- La3MnGa5O14 (space group P321, #150), temperature: 300 K: r²SCAN+U cubic forces at classical thermal displacements percent of harmonic 16, four phonon percent of heat carrying phonons scattering 15, tunnelling percent of conductivity 40
- YFeGe2O7 (space group C2/m, #12): r²SCAN+U and HSE06 static dielectric constant 13.4
- NiCrO(PO4) (space group C2/c, #15), temperature: 600 K: r²SCAN+U frequency below which heat is carried in 100 nm grains (50%) 116 cm-1, frequency below which heat is carried in 100 nm grains (90%) 295 cm-1
- CuAuGa2S4 (space group I-4, #82), conduction-band electrons: r²SCAN + SOC (remark: The undoped crystal's own electrons and holes change the coefficient by 10 μV/K or more up to 10¹⁸ per cm³ at 900 K, and the second set's often at heavier doping and lower temperature too. Those values hang on the gap, and on giving electrons and holes the same relaxation time. r2SCAN usually makes a gap too narrow. HSE06 gives these bands a gap of 1.59 eV) highest power factor over relaxation time (300 K) 1.4 ×10¹⁰ W/(m K² s), highest power factor over relaxation time (600 K) 3.9 ×10¹⁰ W/(m K² s), highest power factor over relaxation time (900 K) 7.1 ×10¹⁰ W/(m K² s)